DFT results

YNi2Sb2, (100)-cut slab, thickness t ≈ 9 Å (ordered-cell indices) | DFT (PBEsol) | cell length a: 4.350 Å | lattice parameter b: 9.917 Å | ⟨dNN⟩: 2.546 Å | distance between the outermost atomic planes: 7.254 Å
trigonal BaMgAsH in No. 156, Ge(As) defect, 1 of 9 replaced | r2SCAN meta-GGA | cell length a: 4.533 Å | lattice constant c: 5.062 Å | average bond length at the dopant site (3 nearest neighbors): 2.680 Å | relative change in volume per atom: 0.074 %